DFT results

formula; symmetry; case; theory; remark; result
cubic LuNi₄Cd intermetallic; F-43m, cubic; -; r²SCAN; -; a-axis length 6.898 angstrom
tetragonal tin germanide (Sn₂Ge₃); I4₁, tetragonal; neutral Ge_{Sn} defect, 30-atom cell, Sn-rich; vdW-DF3-opt1; doubtful: it includes the strain energy of another functional's geometry; E_f 0.0 eV
tetragonal BaSc₄Al₅ intermetallic; P4/mmm, tetragonal; -; r2SCAN+rVV10; -; calculated band gap 0.0 eV
Sc2Pt8As; P4/mmm; neutral Sc vacancy, 33-atom cell, from the pure elements; BEEF-vdW; doubtful: it includes the strain energy of another functional's geometry; E_f 5.1 eV
triclinic copper niobium oxide (Cu₃Nb₂O₈); P-1, triclinic; -; r2SCAN+D3(BJ); "not the ground state; doubtful: it includes the strain energy of another functional's geometry"; heat of formation -1.9 eV per atom
cubic TbCu₄In intermetallic; F-43m, cubic; Zn_{Cu} defect, 1 in 16; GGA-PBEsol; doubtful; energy of substitution 0.1 eV
tetragonal CoSn₂ intermetallic; I4/mcm, tetragonal; Sb_{Sn} defect, 25% Sb; GGA-PBEsol; -; D(E) averaged from about 0.4 eV below to about 0.4 eV above EF 0.555 states/eV per atom
SrPd5Bi2; Immm; -; MACE-MPA-0 (machine-learned potential); -; lowest zone-center optical phonon frequency (negative if imaginary) -33.31 cm-1
triclinic BiTe₂Br₄; P-1, triclinic; two-dimensional (2D) nanosheet, 2 layers; HSE06+D3; -; "mean nearest-neighbour distance 2.747 angstrom; thickness t measured between outermost atomic centres 9.959 angstrom; mean interlayer d-spacing 6.103 angstrom"
monoclinic MgZn₆S₃Te₄; Cm, monoclinic; As_{Te} defect (site 3 of 4), 1 in 12; HISS; doubtful; net magnetic moment of the simulation cell (spin only) 1 μB
tetragonal Pd₂CoCuIn₈ intermetallic; I4/mmm, tetragonal; -; HSE; -; K0 83 GPa
Co5Ga4Al; P4/mmm; (110) surface, 4.0 Å film; GGA-PBEsol; -; "D(E) averaged from about 0.2 eV below to about 0.2 eV above EF 1.556 states/eV per atom; spin polarization around the Fermi energy -61.27 %; maximum site-projected spin moment 0.794 μB"
Mg₂Zn₂Al intermetallic; -; (100)-cut slab, about 13 Å thick (on the ordered crystal's own axes), with Ca for the outermost Mg; HISS; -; vacuum work function 2.8 eV
tetragonal MgSc₄Zr intermetallic; P4/mmm, tetragonal; -; rVV10; -; D(E) averaged from about 0.2 eV below to about 0.2 eV above EF 1.530 states/eV per atom
monoclinic TlAsSe₃; P2₁, monoclinic; neutral V_{Se} defect (site 2 of 3), 40-atom cell; r²SCAN; -; "avg. 1NN radial relaxation around the defect (+ outward, − inward) -0.599 angstrom; maximum host-atom displacement 0.874 angstrom"
hexagonal Sc₃C₂Sb; P6₃/mmc, hexagonal; -; r2SCAN-L; -; D(E) averaged from about 0.4 eV below to about 0.4 eV above EF 0.568 states/eV per atom
H4Mn2P2SO9; P1; far pair; vdW-DF-cx; not the ground state; "net magnetic moment of the simulation cell (spin only) 16 μB; maximum site-projected spin moment 3.623 μB"
tetragonal zirconium titanium nitride (Zr₅Ti₃N₈); P4/mmm, tetragonal; W_{Zr} defect (site 1 of 3), 20% W; r²SCAN; -; D(E) averaged from about 0.4 eV below to about 0.4 eV above EF 0.404 states/eV per atom
orthorhombic Sr₂CaAu intermetallic; Cmcm, orthorhombic; Y_{Ca} defect, 1 in 6; PET-OMat-S (machine-learned potential); -; energy of substitution 0.5 eV
Zn2SnGeO6; R3; -; GGA-PBEsol; -; "average ε∞ 4.856; isotropically averaged refractive index n(λ → ∞) 2.204"
trigonal Ga₂Al₂P₃Sb; P3m1, trigonal; neutral V_{Sb} defect, 32-atom cell; HSE; -; calculated occupied-unoccupied gap 0.000 eV
calcium lanthanum sulfide (CaLaS₂); -; (110)-cut slab, about 12 Å thick ({100} on the underlying cubic axes), with Pb for the outermost Ca; MS0; -; D(E) averaged from about 0.2 eV below to about 0.2 eV above EF 0.455 states/eV per atom
orthorhombic calcium aluminum selenide (CaAl₂Se₄); Cccm, orthorhombic; Si_{Al} defect, 1 in 12; SevenNet-0 (machine-learned potential); -; energy of substitution 1.1 eV
Cd2SnSeS3; P1; -; HSE; -; calculated band gap 2.2 eV